AsI3 (R-3), ε_[1-100] = -1.6%, uniaxial
functional: r²SCAN+D3(BJ)
remark: doubtful
mean electron mass: 0.75 electron masses

CaH8Mg3 (Immm), at p = 1.5 GPa
functional: PBEsol
longest distance from H to its first shell of neighbours: 2.347 Å
change in volume: -3.099 %

rocksalt LaTe (Fm-3m)
functional: LDA
energy of formation: -1.63 eV per atom
expt.: formation enthalpy = -279.2 kJ/mol (298 K, Knudsen effusion mass spectrometry)

HfSe2 (I-42d)
functional: PBE
density: 5.215 g/cm³
mean distance to the nearest neighbour: 2.530 Å
lattice constant a: 6.271 Å
lattice constant c: 10.90 Å
mean distance from the Hf site to its 4 nearest neighbours: 2.530 Å
expt.: HfSe2 (P-3m1): density = 7.46 g/cm³